First-principles data

Compound	Space group	System	Functional	Remark	Result
Ag-doped antipolar orthorhombic Pbca Hf0.5Zr0.5O2 with 6.25% Ag on the cation sites and 4.69% charge-compensating O vacancies on the O sites	-	unstressed, disorder represented by a single Hf15Zr15Ag2O61 quasirandom cell	PBEsol	not checked against measurements	energy relative to the polar orthorhombic Pca2_1 phase -9.8 meV per formula unit
surface-chlorinated monoclinic HfO2(-111), Cl coverage 2.3 terminal + 6.9 bridging per nm²	-	recoil ejection of HfCl3 from the surface, outward-normal kick to the whole HfCl3 group incl. shared ligands, 4 Hf-O and 5 Cl-Hf bonds to the surface, Hf 2.16 Å below the highest atom, 1.31 nm² cell, 0 K	r2SCAN molecular dynamics	not checked against measurements	estimated asymptotic outward kinetic energy of HfCl3 for an initial recoil energy of 18.16 eV 1.50 eV; estimated asymptotic outward kinetic energy of HfCl3 for an initial recoil energy of 21.74 eV 4.87 eV
InGaZnO4 quenched into the amorphous state at 3 K ps⁻¹	-	O atom (neighbours Ga at 1.95 Å (which has 4 O), Ga at 2.00 Å (4 O), In at 2.07 Å (4 O), Zn at 2.11 Å (5 O); 2.44 Å from the defect) at an O vacancy (charge +2; the missing O was bonded to 2 In, 1 Ga and 1 Zn; nearest metals Zn at 2.0 Å, In at 2.4 Å, Ga at 2.6 Å, In at 2.8 Å and Zn at 3.2 Å), broadening of 1 eV, energy axis shifted so the ZnO peak matches experiment	r2SCAN with a full core hole	not checked against measurements; a learned potential made the glass	σ_peak (O K-edge absorption, 1st of 2 peaks) 1.07 Mb; σ_peak (O K-edge, 2nd of 2 peaks) 0.55 Mb
one B atom on free-standing monolayer H-phase WSe2 with the closest cross-face pair of Se vacancies	-	-	transition-state theory on RPBE-D3(0) on r2SCAN+rVV10 geometries	not checked against measurements; bonds of the sheet break open; only between two bound sites, not for getting free; leaving the opening costs more; rough, by a factor of ten or more; no tunnelling	log10 of the jump frequency in s⁻¹ from the landing site over the through-membrane barrier at 25 °C 3.8; log10 of the jump frequency in s⁻¹ from the landing site over the through-membrane barrier at 400 °C 8.9
dissociation of adsorbed HI into adsorbed H and I on Mo(110) with 1.7 preadsorbed C6H6 per nm²	-	in-plane cell area 1.75 nm²	optB88-vdW//rev-vdW-DF2	the same calculation in rev-vdW-DF2 missed its lab check on clean surfaces' barriers	reaction barrier measured from the adsorbed reactant 0.03 eV; reverse E_a relative to isolated adsorbed products 2.53 eV
zinc-blende SiGe	F-43m	C on Si's site next to interstitial H, an ordered alloy, net spin 0 μB at charge +1 and 1 μB at charge 0	HSE06	the same atoms are lower as another defect; such values missed their lab check	Franck–Condon shift d_FC in charge state +1, from the geometry of charge state 0 0.12 eV; Huang-Rhys parameter for charge state +1, from the relaxed geometry of charge state 0 6.3; energy of the effective phonon mode at charge +1, 1D configuration coordinate for the +1/0 transition 20 meV; Franck–Condon shift d_FC in charge state 0, from the geometry of charge state +1 0.09 eV; Huang-Rhys parameter for charge state 0, from the relaxed geometry of charge state +1 5.4; energy of the effective phonon mode at charge 0, 1D configuration coordinate for the +1/0 transition 18 meV
P substituting for Si at the coincidence interface of C54 TiSi2(001) with Ta-terminated WC-type TaN(0001)	-	one solute atom per 1.38 nm², matched at 7:19 surface cells, rotated by 4.2°, TaN strained by -1.2% and -1.8%, with a the shortest axis and c the longest	PBEsol	not checked against measurements; an idealized interface, with no sites tried inside the TaN	lowest segregation energy, referenced to a substitutional site in bulk TiSi2 (negative values favour segregation) -0.62 eV
the reaction chd* → cyclo[CH2CHCHCHCHCH]* + H* on Ir(111) precovered with 6.8 Cl per nm²	-	1.03 nm² cell, chd: 1,3-cyclohexadiene	RPBE//rev-vdW-DF2	the barrier may be too high, as the path starts above the reactants' lowest state; the layer rearranges into a higher form than its reference, and a lower one may exist; any barrier to entering the layer is left out	apparent activation barrier, referenced to the gas-phase reactant 1.80 eV
aqueous conversion of [CeF3(OH)(H2O)3] (pentagonal bipyramidal, singlet) to [CeF3(OH)(H2O)2] (octahedral, singlet)	-	balancing H2O in the liquid state	ωB97M-V/SMD//B3LYP-D4 with no outer waters	not checked against measurements	standard free energy change ΔG° at 25 °C -3.8 kJ mol⁻¹
gaseous SnHEt3	-	name: triethylhydridotin	binary-encounter-Bethe (BEB) theory on G0W0 levels//ωB97X-D3(BJ)	not checked against measurements	electron ionization (EI) cross-section peak energy 68 eV
gas-phase addition WO2Cl2 + SiCl(CH3)3 → WO(Si(CH3)3(O))Cl3	-	-	transition-state theory with Eckart tunneling on ωB97M-V//ωB97X-D3(BJ)	not checked against measurements; may be far slower at low pressure	log₁₀ reaction probability per collision (100 °C, high-pressure limit) -14.7; log₁₀ reaction probability per collision (200 °C, high-pressure limit) -13.0; log₁₀ reaction probability per collision (300 °C, high-pressure limit) -11.8; log₁₀ reaction probability per collision (400 °C, high-pressure limit) -10.9
rutile SnO2	P42/mnm, #136	zinc-tantalum pair (ZnSn–TaSn), charge +1, spin 1, about C1 symmetry, nucleus: Ta with 6 O at 1.86 to 2.09 Å, part of the defect, 4.9 Å from the atom with the most spin	PBEsol on HSE06 geometries	transition-metal guests' couplings missed their lab check; not a gapped ground state in this method; the isotropic part lacks core polarization	anisotropic hf constant b(¹⁸¹Ta) (defined by A∥ = a + 2b) -0.09 MHz
single chromium adatom on a bare NiAl(110) surface	-	-	rev-vdW-DF2	the same calculation in r2SCAN+rVV10 missed its lab check on metal adatoms	atomic adsorption energy with respect to the isolated atom (negative means binding) -2.536 eV
the reaction Sc(acac)3* → Sc(acac)2* + acac* on Al/Sc-terminated Al3Sc(111) precovered with 10.3 Sc per nm²	-	2.03 nm² cell, acac: acetylacetonate	harmonic transition-state theory on r2SCAN+rVV10//rev-vdW-DF2	the same calculation in rev-vdW-DF2 missed its lab check on clean surfaces' barriers; the surface itself rearranges; may include the slab's own magnetism; it may split as it lands; the saddle has no imaginary mode on a rigid slab; may be too fast, as any rise to the separated fragments isn't counted	log10 k_f(200 °C) in s⁻¹ 8.3; log10 k_f(300 °C) in s⁻¹ 9.2; log10 k_f(400 °C) in s⁻¹ 9.8
amorphous In-Ga-Zn oxide (In:Ga:Zn = 1:2:1)	-	O atom (bonded to 2 Ga and 1 Zn; 3.90 Å from the defect) at an O vacancy (charge 0; the missing O was bonded to 2 In, 1 Ga and 1 Zn; nearest metals Zn at 1.7 Å, In at 2.1 Å, In at 2.1 Å, Ga at 2.5 Å and In at 3.3 Å)	r²SCAN	such values missed their lab check; a learned potential made the glass	electric quadrupole coupling constant C_Q of the O-17 nucleus 5.02 MHz; EFG asymmetry parameter η 0.32
HfZrO4	P21, #4	sodium-for-zirconium substitution (NaZr), atomically ordered alloy, growth limit most favourable to defect formation, sodium and zirconium chemical potentials of -2.29 and -9.04 eV, respectively, measured from the elements	r2SCAN with HSE06 band edges	not checked against measurements	formation energy (charge +1, Fermi level at VBM) 3.79 eV
(101)-oriented SiO2 in the alpha-cristobalite phase with 4.9 surface Cl atoms per nm²	-	etch step (*O)3SiCl + Cl2(g) → (*O)2SiCl2 + *OCl (Cl2 breaking the Si-O back bond), simulation cell of 1.63 nm²	transition-state theory on HSE06-D3(BJ)//r2SCAN+rVV10 with a CCSD(T) cluster correction	r2SCAN+rVV10 missed its lab check on barriers; a lower path may exist	decadic logarithm of the barrier-crossing frequency per vacant site in s⁻¹ from the gas at 1 Torr and 25 °C -56.1; decadic logarithm of the barrier-crossing frequency per vacant site in s⁻¹ from the gas at 1 Torr and 250 °C -31.3; decadic logarithm of the barrier-crossing frequency per vacant site in s⁻¹ from the gas at 1 Torr and 600 °C -17.9; log10 of the rate constant in s⁻¹ for reaction from the adsorbed state at 25 °C -50.4; log10 of the rate constant in s⁻¹ for reaction from the adsorbed state at 250 °C -24.0; log10 of the rate constant in s⁻¹ for reaction from the adsorbed state at 600 °C -9.9
post-reactive complex for Ti(CH3)3F + Al(CH3)3 → Ti(CH3)4 + Al(CH3)2F (ligand exchange, gas phase)	-	spin-zero state	PW6B95-D3(BJ)//ωB97X-D3(BJ)	not checked against measurements	H(298 K) − ΣH(free reactants, 298 K) -62.0 kJ mol⁻¹
AlN(0001), with three F for every four top Al atoms	-	ligand transfer F* + BCl3 → Cl* + BFCl2, which hands Cl to a top Al atom (originally bonded to 3 N and 3 F), 1.33 nm² cell	rev-vdW-DF2//r2SCAN+rVV10	not checked against measurements; the polar slab has an unscreened field	adsorption energy of the reactant in the initial state, negative when bound -1.83 eV; energy change of reaction, separated reactants to products after desorption -0.49 eV; E(adsorbed products) − E(separated reactants) -1.90 eV; reaction energy of the product desorption step 1.41 eV
β-Ga2O3	C2/m	P on O's site, on the O site with 4 Ga neighbours at a mean 2.01 Å, net spin 1 μB at charge +4 and 0 μB at charge +3	r²SCAN	it has rearranged away from the named sites; one charge is never the lowest (negative U); the same atoms are lower as another defect; an unsure charge correction; one vibration describes it poorly; the host also self-traps holes; such barriers missed their lab check, and real ones can be far lower	classical hole trapping barrier from configuration-coordinate potential energy curves, defect charge +3 before capture 0.07 eV; ΔE_b for h⁺ capture (Marcus), initial charge state +3 0.09 eV
initially bare tetragonal SrTiO3(001), TiO2-ended, after replacing 7.4 O per nm² by S	-	surface area of 1.21 nm² per cell	r2SCAN+rVV10	a rebuilt layer, which a real surface needn't reach; from a provisional projection	baseline mean ICOHP per surviving Ti–O back bond, prior to modification, surface Ti that goes on to bond 1 added S -4.85 eV; average Ti-O back-bond ICOHP after surface modification (unbroken bonds, surface Ti with 1 added S) -4.86 eV
amorphous indium-gallium oxide (1:1 In:Ga)	-	O atom (bonded to 1 In and 2 Ga; 3.55 Å from the defect) at an O vacancy (charge +2; the missing O was bonded to 3 In and 1 Ga; nearest metals In at 2.4 Å, In at 2.5 Å, Ga at 2.7 Å, In at 2.7 Å and Ga at 3.2 Å)	LAK on r2SCAN geometries	such values missed their lab check; a learned potential made the glass; the structure isn't a minimum in HSE06	electric quadrupole coupling constant C_Q of the O-17 nucleus 4.73 MHz
wurtzite GaN	P63mc	Li on Ga's site next to S on N's site, charge 0, spin 1/2, about Cs symmetry, nucleus: Ga with 4 N at 1.93 to 1.94 Å, 1.94 Å from the atom with the most spin, mean of 2 alike	r2SCAN on HSE06 geometries	the isotropic part lacks core polarization; in a test radical the isotropic part was over 25% off the all-electron value	gallium-69 contact hyperfine constant -101 MHz; dipolar hyperfine coupling T(⁶⁹Ga) (A∥ = A_iso + 2T) 1.36 MHz
galena (PbS)	Fm-3m	interstitial Pt	r2SCAN+rVV10	-	QTAIM charge of the Pt atom with the defect in the 0 charge state -0.31 e
MoP	P-6m2, #187	WC-type phase, under pure shear stress on (0001) along [1-100]	r²SCAN	-	energy increase ΔE relative to the unsheared crystal at 1.4% shear strain 1.5 meV/atom; energy increase ΔE relative to the unsheared crystal at 3.5% shear strain 9.6 meV/atom; energy increase ΔE relative to the unsheared crystal at 7% shear strain 37.9 meV/atom; energy increase ΔE relative to the unsheared crystal at 10.5% shear strain 82.9 meV/atom; energy increase ΔE relative to the unsheared crystal at 14% shear strain 141.3 meV/atom; energy increase ΔE relative to the unsheared crystal at 17.5% shear strain 206.9 meV/atom
β-Si3N4(10-10) slab terminated by 4.5 NH2 and 4.5 NH per square nanometer of surface	-	In atom (bonded to 3 C, and to N of the surface) of intact adsorbed InMe3, coverage 0.76 × 10¹⁴ cm⁻²	r2SCAN ΔSCF on r2SCAN+rVV10 geometries	its lab check passed, but had no case like this; its calibration, in a metal, may not carry over	In 3d5/2 BE (vs. E_vac of the adsorbate-free surface, one-point calibration to experiment) 448.02 eV
amorphous indium-gallium oxide (1:5 In:Ga)	-	O atom (bonded to 3 Ga; 3.91 Å from the defect) at an O vacancy (charge +2; the missing O was bonded to 1 In and 2 Ga; nearest metals Ga at 2.2 Å, Ga at 2.4 Å, Ga at 2.8 Å, Ga at 2.8 Å and In at 2.9 Å)	LAK on r2SCAN geometries	such values missed their lab check; a learned potential made the glass; the sign means little, as η is near 1	electric quadrupole coupling constant C_Q of the O-17 nucleus 4.44 MHz
TiN(100) with 3 F substituted for each N at 1.4 per nm², from the bare surface	-	recoil ejection of TiF from the surface, 8.397 eV kick of the TiF group as a whole away from the surface along its normal, attached through 4 Ti-N and 1 Ti-F bonds, Ti 1.79 Å below the topmost atom, 0.71 nm² cell at 0 K, one trajectory	r2SCAN molecular dynamics	-	height gain of the TiF after 120.68 fs 3.51 Å; height gain of the TiF after 151.56 fs 4.00 Å
hydroxylated α-Al2O3(0001) surface with 15.3 nm⁻² of bridging OH	-	reaction O-H* + Pt(acac)2 → O-Pt(acac)* + Hacac (first ligand exchange), in-plane supercell area of 1.37 nm²	rev-vdW-DF2//r2SCAN+rVV10	r2SCAN+rVV10 missed its lab check on barriers	transition-state energy above the adsorbed reactants 2.09 eV; energy of the transition state with respect to the infinitely separated reactants 0.72 eV; E_b,rev from an intermediate state 0.78 eV; overall barrier for reaction and desorption, taken as the largest uphill energy difference from any earlier to any later state 2.09 eV
diffusion of the interstitial C in bulk NiSi2	-	-	PBEsol	the same calculation in r2SCAN missed its lab check	migration energy barrier 0.50 eV
Si(100)-(2×1), with one H on each dimer atom	-	etch step (*Si)2(*SiH)SnH + H2O2(g) → (*Si)2SnH(OH) + *SiH(OH) (H2O2 breaking the Sn-Si dimer bond; Sn in place of the reacting Si atom), 1.18 nm² cell	r2SCAN+rVV10	-	Sn-O distance at the transition state (a bond that the reaction forms) 3.43 Å; Si-O distance at the transition state (a bond that the reaction forms) 1.98 Å; scissile O–O bond length in the transition-state geometry 1.74 Å; tin–silicon separation in the transition state for the bond that breaks 2.66 Å; TS imaginary frequency (lower bound) 715 cm⁻¹
TaN	P-6m2, #187	diffusion of interstitial zinc	r²SCAN	not checked against measurements	migration energy in the (001) plane 2.95 eV; upper bound on the barrier to 3D long-range migration, E_m 4.49 eV; highest saddle-point energy along the Zn diffusion path relative to bulk Zn 12.67 eV